| compound | case | functional | remark | result |
|---|---|---|---|---|
| TiN (100), bare | reaction Ru(chd)(CO)3 → Ru(chd)(CO)2* + CO* (Ru(chd)(CO)3 = tricarbonyl(1,3-cyclohexadiene)ruthenium) at a full inhibitor layer of 3-hexyne (bound by hexyne → C6H9* + ½ H2; 2.8 per nm²), less one molecule per cell,, 1.78 nm² cell, gas at 10 Pa | transition-state theory on r²SCAN+rVV10 | not checked against measurements; from a constrained structure, not a true saddle; with estimated vibrations | Arrhenius activation energy of the reaction from the adsorbed state (250 °C) 0.93 eV; log10 of the prefactor of the reaction from the adsorbed state in s⁻¹ (250 °C) 13.1; log10 of the rate constant of the reaction from the adsorbed state in s⁻¹ (250 °C) 4.1; log10 of the reverse rate constant in s⁻¹ (250 °C) 10.9; log10 of the forward rate per site in s⁻¹, ignoring the reverse reaction (250 °C) -2.4 |
| aminated m-HfO₂(001) slab carrying bridge-bonded NH₂ (3.8 nm⁻²) and bridge-bonded OH (3.8 nm⁻²) | reaction O-H* + MoOCl4 → O-MoOCl3* + HCl, 1.06 nm² cell, gas at 10 Pa | transition-state theory on r²SCAN+rVV10 | this method missed its lab check on sticking probabilities; a higher saddle may lie on the way; an unconfirmed saddle; from a constrained structure, not a true saddle; the slab has a lower form; with estimated vibrations | Arrhenius activation energy of the reaction from the adsorbed state (250 °C) 0.20 eV; log10 of the prefactor of the reaction from the adsorbed state in s⁻¹ (250 °C) 12.9; log10 of the rate constant of the reaction from the adsorbed state in s⁻¹ (250 °C) 10.9; log10 of the reaction probability per collision (250 °C) 0.0 |
| methylated a-SiO₂ representing SiOCH, with surface densities of 2.8 nm⁻² for Si-CH₃ and 1.4 nm⁻² for OH | reaction C2H3O2* + N2H4 → AcOH + NHNH2* at a full inhibitor layer of acetic acid (bound by AcOH + OH* → C2H3O2* + H2O; 0.7 per nm²), 1.45 nm² cell, gas at 10 Pa | transition-state theory on optB88-vdW//r²SCAN+rVV10 | r2SCAN+rVV10 missed its lab check on layers' densities and losses; a higher saddle may lie on the way; one patch of a glass that a learned potential made; the slab may have a lower form | Arrhenius activation energy of the reaction from the adsorbed state (250 °C) 0.66 eV; log10 of the rate constant of the reaction from the adsorbed state in s⁻¹ (250 °C) 6.2; log10 of the reverse rate constant in s⁻¹ (250 °C) 9.4; log10 of the reaction probability per collision (250 °C) -6.5 |